substitutional Ti on the Ir site at the Σ3 (112)[1-10] symmetric tilt grain boundary of CsCl-type IrAl (Γ = 1/0.88 atoms/nm²) was studied in PBEsol (remark: not checked against measurements), where its segregation energy from a substitutional site in bulk IrAl (negative if bound) (most stable site) equals -0.52 eV. the Cu_Ir substitutional defect at the coincidence interface between IrAl(110) and O-terminated SiO2(0001) (α-quartz) (substituting for Ir 1.7 Å from the interface plane, one solute atom per 1.27 nm², matched at 10:6 surface cells, rotated by 0°, SiO2 strained by 1.4% and -0.6%) was studied in r2SCAN (remark: not checked against measurements; an idealized interface, with no sites tried inside the SiO2; the partner has distorted; the host has moments that may be an artifact), where its segregation energy from a substitutional site in bulk IrAl (negative if bound) equals -0.66 eV. Within r2SCAN, substitutional S on Ir sites at the IrAl(110)/TaN(0001) interface (WC-type TaN, Ta-terminated) (area per solute 1.14 nm², supercell with 9:16 surface cells, rotation angle 5.9°, in-plane strains in TaN of -0.4% and -4.2%) (remark: not checked against measurements; an idealized interface, with no sites tried inside the TaN) is found to have a segregation energy from a substitutional site in bulk IrAl (negative if bound) (most stable site) of -2.01 eV.